DFT results

## amorphous InGaZnO₄ quenched at 270 K/ps, O atom (bonded to 2 In and 1 Ga; to 2 In, 1 Ga and 1 Zn without the defect; 3.37 Å from the defect) at an O vacancy (charge +2; the missing O was bonded to 2 In and 1 Ga; nearest metals Ga at 2.1 Å, In at 2.4 Å, In at 2.8 Å, Ga at 3.5 Å and In at 3.8 Å)
r²SCAN results
remark: not checked against measurements; a learned potential made the glass; includes a lasting rearrangement of the glass; without the cell's charged background, about 0.2 eV higher per unit of positive charge; with the core hole its sign may differ
O 1s XPS binding energy shift (initial-state approximation) referenced to the mean of all O sites in the defect-free film: 0.35 eV
initial-state O 1s core-level shift (CLS) from the same atom's binding energy in the pristine structure: 0.49 eV

## amorphous In-Ga-Zn oxide (In:Ga:Zn = 2:1:2), O atom (bonded to 1 In and 3 Ga; 3.56 Å from the defect) at interstitial H (charge +1; as a hydroxyl; nearest metals Ga at 2.4 Å, In at 2.4 Å, In at 2.7 Å, Zn at 2.8 Å and Zn at 3.0 Å)
r²SCAN results
remark: not checked against measurements; a learned potential made the glass; without the cell's charged background, about 0.2 eV higher per unit of positive charge; with the core hole its sign may differ
O 1s XPS binding energy shift (initial-state approximation) referenced to the mean of all O sites in the defect-free film: 0.57 eV
initial-state O 1s core-level shift (CLS) from the same atom's binding energy in the pristine structure: 0.18 eV

## a-InGaZnO (In:Ga:Zn = 2:1:1), O atom (bonded to 3 In and 1 Zn; 3.55 Å from the defect) at interstitial H (charge -1; as H on metal; nearest metals In at 1.8 Å, Ga at 2.6 Å, Zn at 2.7 Å, Zn at 2.7 Å and In at 2.7 Å)
r²SCAN results
remark: not checked against measurements; a learned potential made the glass; usually not the lowest form at this charge; includes a lasting rearrangement of the glass; without the cell's charged background, about 0.2 eV higher per unit of positive charge; with the core hole its sign may differ
O 1s XPS binding energy shift (initial-state approximation) referenced to the mean of all O sites in the defect-free film: -0.02 eV
initial-state O 1s core-level shift (CLS) from the same atom's binding energy in the pristine structure: -0.12 eV

## a-InGaZnO (In:Ga:Zn = 4:2:3), O atom (bonded to 2 In and 2 Ga; to 1 In and 2 Ga without the defect; 3.23 Å from the defect) at an O vacancy holding one H (charge -1; as H on metal; the missing O was bonded to 2 In and 1 Zn; nearest metals In at 1.7 Å, In at 2.1 Å, Zn at 2.1 Å, In at 3.4 Å and In at 3.5 Å)
r²SCAN results
remark: not checked against measurements; a learned potential made the glass; metals trap two of the electrons, and in HSE06 such forms are almost never as stable as charge +1; without the cell's charged background, about 0.2 eV higher per unit of positive charge; with the core hole its sign may differ
O 1s XPS binding energy shift (initial-state approximation) referenced to the mean of all O sites in the defect-free film: 0.51 eV
initial-state O 1s core-level shift (CLS) from the same atom's binding energy in the pristine structure: -0.17 eV

## amorphous In-Zn mixed oxide with a molar In-to-Zn ratio of 1:2, O atom (bonded to 1 In and 3 Zn; 2.77 Å from the defect) at interstitial H (charge +1; as a hydroxyl; nearest metals Zn at 2.4 Å, Zn at 2.6 Å, Zn at 2.6 Å, In at 2.7 Å and Zn at 2.8 Å)
r²SCAN results
remark: not checked against measurements; a learned potential made the glass; without the cell's charged background, about 0.2 eV higher per unit of positive charge; with the core hole its sign may differ
O 1s XPS binding energy shift (initial-state approximation) referenced to the mean of all O sites in the defect-free film: 0.66 eV
initial-state O 1s core-level shift (CLS) from the same atom's binding energy in the pristine structure: 0.12 eV

## amorphous In-Zn oxide (In:Zn = 2:1), O atom (bonded to 2 In and 2 Zn; 3.98 Å from the defect) at an O vacancy holding two H (charge +2; as one H on metal and a hydroxyl; the missing O was bonded to 4 In; nearest metals In at 2.1 Å, In at 2.2 Å, In at 2.7 Å, In at 3.1 Å and In at 3.5 Å)
r²SCAN results
remark: not checked against measurements; a learned potential made the glass; without the cell's charged background, about 0.2 eV higher per unit of positive charge; with the core hole its sign may differ
O 1s XPS binding energy shift (initial-state approximation) referenced to the mean of all O sites in the defect-free film: -0.28 eV
initial-state O 1s core-level shift (CLS) from the same atom's binding energy in the pristine structure: 0.00 eV

## a-InGaZnO (In:Ga:Zn = 4:1:1), O atom (neighbours In at 2.17 Å (which has 6 O), In at 2.20 Å (6 O), In at 2.22 Å (5 O), In at 2.35 Å (6 O); 3.88 Å from the defect) at an O vacancy holding one H (charge +1; as H on metal; the missing O was bonded to 4 In; nearest metals In at 2.0 Å, In at 2.1 Å, In at 2.2 Å, In at 2.8 Å and In at 3.7 Å)
r²SCAN results
remark: not checked against measurements; a learned potential made the glass; without the cell's charged background, about 0.2 eV higher per unit of positive charge; with the core hole its sign may differ
O 1s XPS binding energy shift (initial-state approximation) referenced to the mean of all O sites in the defect-free film: 0.28 eV
initial-state O 1s core-level shift (CLS) from the same atom's binding energy in the pristine structure: 0.71 eV

## amorphous In-Ga-Zn oxide (In:Ga:Zn = 1:3:2), O atom (bonded to 2 Ga and 1 Zn; 3.96 Å from the defect) at an O vacancy (charge +2; the missing O was bonded to 1 In, 1 Ga and 2 Zn; nearest metals In at 2.4 Å, Zn at 2.5 Å, Zn at 2.8 Å, Ga at 3.0 Å and Ga at 3.3 Å)
r²SCAN results
remark: not checked against measurements; a learned potential made the glass; without the cell's charged background, about 0.2 eV higher per unit of positive charge; with the core hole its sign may differ
O 1s XPS binding energy shift (initial-state approximation) referenced to the mean of all O sites in the defect-free film: 0.54 eV
initial-state O 1s core-level shift (CLS) from the same atom's binding energy in the pristine structure: 0.01 eV

## In₂O₃ with an amorphous structure, O atom (bonded to 4 In; 3.28 Å from the defect) at an O vacancy holding two H (charge +2; as one H on metal and a hydroxyl; the missing O was bonded to 4 In; nearest metals In at 2.0 Å, In at 2.3 Å, In at 2.4 Å, In at 3.0 Å and In at 3.7 Å)
r²SCAN results
remark: not checked against measurements; a learned potential made the glass; without the cell's charged background, about 0.2 eV higher per unit of positive charge; with the core hole its sign may differ
O 1s XPS binding energy shift (initial-state approximation) referenced to the mean of all O sites in the defect-free film: 0.08 eV
initial-state O 1s core-level shift (CLS) from the same atom's binding energy in the pristine structure: -0.06 eV